Calculated properties

Al₂PAs (P3m1), fixed Ga₂PAs cell; PET-OMat-S (machine-learned potential); frequency of the lowest Γ-point optical mode (negative values denote imaginary frequencies): 49.08 cm⁻¹
Ti4AuIn3 (P4/mmm); r2SCAN; electrical resistivity at 300 K: 31 μΩ-cm
ScPdCoIn (F-43m); HSE06; frequency of the lowest Γ-point optical mode (negative values denote imaginary frequencies): 132.2 cm⁻¹
Au₃AgZn₄ (R-3m); HSE06 (remark: without LO-TO splitting); highest optical phonon frequency at Γ: 156 cm⁻¹
BaCuAgO₂ (C2/c); r2SCAN; formation energy per atom: -1.4 eV/atom
YAgSe2 (P-421m); PBEsol (remark: doubtful); ε_s: 18
Cr₃MnAl₂ (P4mm); HSE06; D(E) averaged from about 0.2 eV below to about 0.2 eV above E_F: 0.438 states/eV per atom
Cd₂HgS₃ (P6₃mc); r2SCAN (remark: without LO-TO splitting); highest optical phonon frequency at Γ: 292 cm⁻¹
Rb₂HOCl (P2₁/m); HSEsol; V/N: 23 Å3/atom
CdZn3SeTe3 (Amm2); Stillinger-Weber (force field); bulk modulus B_0: 55 GPa
Fr₂RhF₅ (P4/mmm); r2SCAN+D3(BJ); magnetic moment: 0.0 Bohr magnetons per atom
CuAgIn4 (P4/mmm); HSE06 (remark: without LO-TO splitting); highest optical phonon frequency at Γ: 160 cm⁻¹
HgGaAlS₃Se (P1), (010)-plane biaxial strain: -1%; PBEsol (remark: without LO-TO splitting); highest optical phonon frequency at Γ: 440 cm⁻¹
NbW₂Pd₃ (P4/mmm); r2SCAN (remark: doubtful); c-axis Drude plasma frequency: 5.371 eV; product of resistivity and electron mean free path along the c direction: 11.24 10⁻¹⁶ Ω m²
Rb2AcYTeS3 (Pm); r2SCAN; average distance between Te and its 6 nearest neighbours: 3.331 Å; average distance between S and its 6 nearest neighbours: 3.200 Å
CaZn₂In (P4/mmm); vdW-DF-cx; formation energy per atom: -0.1 eV/atom
Li₂Hg₂PSb (R3m), uniaxial strain ∥ [1-100]: -1%; HSE06; V/N: 22 Å3/atom
La₂PAs (R-3m); PBEsol; a-axis lattice constant: 4.272 Å; unit cell dimension c: 20.94 Å; density ρ: 5.775 g/cm³; mean nearest-neighbour distance: 3.010 Å
VHfS4 (P-6m2), on the lattice of WHfS4; PBEsol+DMFT; maximum PM-phase persistent d-shell moment: 0.596 Bohr magnetons; highest instantaneous on-site magnetic moment of the d electrons: 1.832 Bohr magnetons; ratio of the quasiparticle effective mass to the band mass: 1.626
SrFeIrP₂ (I-4m2); r2SCAN; frequency of the lowest Γ-point optical mode (negative values denote imaginary frequencies): 94.71 cm⁻¹
La₄SnPb₃O₄ (I4mm); PBEsol; V/N: 23 Å3/atom
Cu₂CaSnSSe₃ (Cm); r2SCAN; calculated VBM–CBM gap: 0.7 eV
Ba6Se3TeS2 (C2/m); HSE06; calculated VBM–CBM gap: 2.7 eV
In5AlP6 (P-4m2); PBEsol; m_h* (harmonic average over directions): 0.167 m_0; modulus of rigidity (Hill average): 34.04 GPa; Hill Young's modulus E_H: 87.89 GPa; C11: 123.4 GPa; C12: 32.53 GPa